Formula  Space group  Case  Functional  Remark  Calculated E_g [eV]
BaPbSn2O6  Amm2  +1% biaxial strain in the (001) plane, other dimensions held  HSE06@PBE  -  2.11
Ti2RuNi2Si5  I4mm  I4mm order with 69% unlike pairs  HSEsol  -  0.00
CrPt  Pmma  -  hybrid DFT (HSE06)  not the ground state; doubtful  0.00
MoMnCl5  C2/c  -  PBEsol+DMFT  -  1.81